First-principles data

At the rev-vdW-DF2 level, atomic Si adsorbed on Si-terminated NbSi2(10-12) precovered with 13.7 Si per nm² (1.53 nm² cell) (remark: the surface itself rearranges; the layer has a lower arrangement that the search missed) shows a net Bader charge on the adsorbate of 0.22 e, a work function change on adsorption of 0.03 eV and a highest harmonic wavenumber of the adsorbate of 263 cm-1.

At the rev-vdW-DF2 level, Ni(Me-amd) adsorbed on Si-terminated NiSi2(111) precovered with 5.2 CH3 per nm² (1.15 nm² cell, Me-amd: N,N'-dimethylacetamidinate) shows a net Bader charge on the adsorbate of -0.78 e, a work function change on adsorption of -0.86 eV and a highest harmonic wavenumber of the adsorbate of 3080 cm-1.

According to rev-vdW-DF2, Ru(CH3)Cp(CO)2 adsorbed on Ru(0001) precovered with 10.1 O per nm² (1.59 nm² cell) has a net Bader charge on the adsorbate of -0.21 e, a work function change on adsorption of -1.22 eV and a highest harmonic wavenumber of the adsorbate of 3168 cm-1.

At the rev-vdW-DF2 level, the Si-terminated HfSi(210) slab with Hf(CH₃O) adsorbed (bulk axes b < c < a) shows a net Bader charge on the adsorbate of 0.28 e, a work function change on adsorption (one adsorbate per 1.07 nm²) of -0.91 eV and a highest harmonic wavenumber of the adsorbate of 2994 cm-1.

At the rev-vdW-DF2 level, Rh(acac)3 adsorbed on Rh(111) precovered with 11.4 Al per nm² (1.57 nm² cell, acac: acetylacetonate) (remark: the surface itself rearranges; the layer has a lower arrangement that the search missed; the search may have missed a lower arrangement of the layer) shows a net Bader charge on the adsorbate of -3.51 e, a work function change on adsorption of -1.29 eV and a highest harmonic wavenumber of the adsorbate of 3111 cm-1.

According to rev-vdW-DF2, CHC(O)O adsorbed on Ir(100) has a net Bader charge on the adsorbate of -0.76 e, a work function change on adsorption (one adsorbate per 1.19 nm²) of 0.38 eV and a highest harmonic wavenumber of the adsorbate of 3007 cm-1.

At the rev-vdW-DF2 level, CH2C(O)CHCC adsorbed on Al/Ru-terminated RuAl(110) shows a net Bader charge on the adsorbate of -1.99 e, a work function change on adsorption (one adsorbate per 1.01 nm²) of -0.29 eV and a highest harmonic wavenumber of the adsorbate of 3096 cm-1.

According to rev-vdW-DF2, Al(CH3CH(CH2)CH3)(CH2CHCH2) adsorbed on Al-terminated NiAl(100) has a net Bader charge on the adsorbate of -1.78 e, a work function change on adsorption (one adsorbate per 1.0 nm²) of -0.11 eV and a highest harmonic wavenumber of the adsorbate of 2997 cm-1.

According to rev-vdW-DF2, HCOO on EtCp-precovered Mo(110) (2.3 EtCp/nm²) (1.75 nm² cell) has a net Bader charge on the adsorbate of -1.34 e, a work function change on adsorption of 0.09 eV and a highest harmonic wavenumber of the adsorbate of 2978 cm-1.

At the rev-vdW-DF2 level, atomic P adsorbed on Al/Cu-terminated η2-CuAl(001) (axes b < c < a) shows a net Bader charge on the adsorbate of -1.47 e, a work function change on adsorption (one adsorbate per 1.23 nm²) of 0.20 eV and a highest harmonic wavenumber of the adsorbate of 235 cm-1.

According to rev-vdW-DF2, Co/Si-terminated CoSi(100) precovered with 3.4 CO per nm², with a further CO adsorbed (1.17 nm² cell) has a net Bader charge on the adsorbate of -0.21 e, a work function change on adsorption of 0.11 eV and a highest harmonic wavenumber of the adsorbate of 1996 cm-1.

At the r2SCAN+rVV10 level, Si₂H₆ on Ge(100)-(2×1) where every dimer carries one OH on one atom and one H on the other, the OH always on the same side of the row (coverage 0.78 per nm², intact) (remark: at best metastable, as a reacted form is lower in r2SCAN+rVV10; some Bader basins are ill defined) shows a net Bader charge on the adsorbate of 0.00 e.

At the rev-vdW-DF2 level, SiHF₂ adsorbed on the Si-terminated Mo₅Si₃(110) surface shows a net Bader charge on the adsorbate of -0.31 e, a work function change on adsorption (one adsorbate per 1.01 nm²) of 0.41 eV and a highest harmonic wavenumber of the adsorbate of 1591 cm-1.

At the rev-vdW-DF2 level, Ni(CH₂CHCH₂)₂* on Ni/Si-terminated NiSi(111) precovered with 5.2 CH₃/nm² (1.16 nm² cell) shows a net Bader charge on the adsorbate of 0.00 e, a work function change on adsorption of -0.09 eV and a highest harmonic wavenumber of the adsorbate of 3108 cm-1.

According to rev-vdW-DF2, SiH₃SiHSiH₃ on Si-terminated tetragonal WSi₂(112) with 9.6 CO nm⁻² preadsorbed (1.24 nm² cell) (remark: the surface itself rearranges; the layer rearranges into a lower form than its reference; the layer has a lower arrangement that the search missed; the search may have missed a lower arrangement of the layer; may include a further rebuilding of the surface; the layer is metastable) has a net Bader charge on the adsorbate of 0.29 e, a work function change on adsorption of -0.08 eV and a highest harmonic wavenumber of the adsorbate of 2183 cm-1.

According to rev-vdW-DF2, a TaBr adsorbate on Si-terminated TaSi₂(10-12) bearing 3.9 Cl atoms nm⁻² (1.53 nm² cell) (remark: the layer rearranges into a higher form than its reference, and a lower one may exist) has a net Bader charge on the adsorbate of 0.53 e, a work function change on adsorption of 0.27 eV and a highest harmonic wavenumber of the adsorbate of 257 cm-1.

According to rev-vdW-DF2, Ti(N(CH3)2)4 adsorbed on Si-terminated C54-TiSi2(111) precovered with 13.2 H per nm² (1.82 nm² cell) (remark: the surface itself rearranges; the layer rearranges into a lower form than its reference; the layer has a lower arrangement that the search missed; the search may have missed a lower arrangement of the layer; may include a further rebuilding of the surface) has a net Bader charge on the adsorbate of 0.00 e, a work function change on adsorption of -1.24 eV and a highest harmonic wavenumber of the adsorbate of 3045 cm-1.

According to rev-vdW-DF2, Ni(tmeda)(C2H4)Cl adsorbed on Al-terminated Ni2Al3(10-11) (tmeda: tetramethylethylenediamine) (remark: some starts fell apart, so it may be short-lived) has a net Bader charge on the adsorbate of -3.03 e, a work function change on adsorption (one adsorbate per 1.93 nm²) of -0.38 eV and a highest harmonic wavenumber of the adsorbate of 3056 cm-1.

According to rev-vdW-DF2, AlI3 adsorbed on Al/Sc-terminated Al3Sc(111) precovered with 3.0 (Cp) per nm² (2.03 nm² cell) (remark: an adsorbed state may be short-lived; may include a further rebuilding of the surface) has a net Bader charge on the adsorbate of -0.04 e, a work function change on adsorption of 0.70 eV and a highest harmonic wavenumber of the adsorbate of 381 cm-1.

According to rev-vdW-DF2, atomic F on Al₃Ti(110), Al termination, precovered by 15.0 F per nm² (1.4 nm² cell) (remark: the surface itself rearranges; the layer rearranges into a higher form than its reference, and a lower one may exist; an adsorbed state may be short-lived; the layer has a lower arrangement that the search missed; may include a further rebuilding of the surface) has a net Bader charge on the adsorbate of -0.91 e, a work function change on adsorption of 0.04 eV and a highest harmonic wavenumber of the adsorbate of 456 cm-1.

According to rev-vdW-DF2, SiH₂ adsorption on the Ru/Si-terminated CsCl-type RuSi(110) surface bearing 14.4 F per nm² (0.97 nm² cell) (remark: the surface itself rearranges; the layer rearranges into a lower form than its reference; an adsorbed state may be short-lived; the layer has a lower arrangement that the search missed; the search may have missed a lower arrangement of the layer; may include a further rebuilding of the surface; the layer is metastable) has a net Bader charge on the adsorbate of 0.59 e, a work function change on adsorption of -0.54 eV and a highest harmonic wavenumber of the adsorbate of 2212 cm-1.

According to rev-vdW-DF2, SiH3SiH2 adsorbed on Si-terminated Mo3Si(110) precovered with 3.7 PF3 per nm² (1.35 nm² cell) (remark: the layer rearranges into a higher form than its reference, and a lower one may exist) has a net Bader charge on the adsorbate of -0.26 e, a work function change on adsorption of -0.26 eV and a highest harmonic wavenumber of the adsorbate of 2155 cm-1.

At the r2SCAN+rVV10 level, EtSH adsorbed on AlN(10-10), with one OH on each top Al and one H on each top N (coverage 1.08 per nm², intact) (remark: the surface is metastable, as it has a lower form) shows a net Bader charge on the adsorbate of 0.02 e and a vacuum level shift on adsorption of 0.21 eV.

According to rev-vdW-DF2, Hf(cyclo[CCHCHCHCH])Cp adsorbed on Hf/N-terminated HfN(100) has a net Bader charge on the adsorbate of -0.68 e, a work function change on adsorption (one adsorbate per 1.54 nm²) of 0.40 eV and a highest harmonic wavenumber of the adsorbate of 3152 cm-1.

According to r2SCAN+rVV10, WF₆ on hexagonal La₂O₃(0001) fluorinated to 15.0 F per nm² (coverage 0.83 per nm², intact) (remark: one of several forms of this termination; the surface is metastable, as it has a lower form) has a net Bader charge on the adsorbate of -0.13 e and a vacuum level shift on adsorption of 0.33 eV.

According to r2SCAN+rVV10, SiH₃(NiPr₂)/hydroxylated m-HfO₂(001), bridging OH density 7.6 nm⁻² (coverage 0.95 per nm², intact) has a net Bader charge on the adsorbate of 0.21 e and a vacuum level shift on adsorption of -0.21 eV.

At the rev-vdW-DF2 level, Zr(C2H4)CpCl2 adsorbed on Al-terminated D023-ZrAl3(110) shows a net Bader charge on the adsorbate of -1.76 e, a work function change on adsorption (one adsorbate per 2.45 nm²) of -0.21 eV and a highest harmonic wavenumber of the adsorbate of 3171 cm-1.

According to r2SCAN+rVV10, BCl3 adsorbed on bare Ag(111) (coverage 0.87 per nm², intact) has a net Bader charge on the adsorbate of -0.04 e and a work function change on adsorption of -0.28 eV.

At the r2SCAN+rVV10 level, SiH₂I₂ adsorbed on GaN(0001) with OH on 3/4 of the top Ga atoms and H₂O on the remaining 1/4 (coverage 0.95 per nm², intact) (remark: the slab has an unscreened polarization field; the surface is metastable, as it has a lower form; at best metastable, as a reacted form is lower in r2SCAN+rVV10; a bond of the surface opens) shows a net Bader charge on the adsorbate of 0.15 e and a vacuum level shift on adsorption of 1.40 eV.

According to rev-vdW-DF2, CH₂CHCH₂ adsorbed on Si-terminated IrSi(011) (axes b < a < c) precovered with 5.1 Cl per nm² (1.57 nm² cell) has a net Bader charge on the adsorbate of 0.00 e, a work function change on adsorption of -0.25 eV and a highest harmonic wavenumber of the adsorbate of 3130 cm-1.